- Ti solute in the Σ19 (331)/[1-10] symmetrical tilt grain boundary of fcc Al, solute on the roomiest Al site, 0.87 nm² of boundary per solute atom: DFT-r2SCAN (remark: this method missed its lab check; may depend on the cell's size) solute binding energy relative to a substitutional site in bulk Al, negative if bound -0.04 eV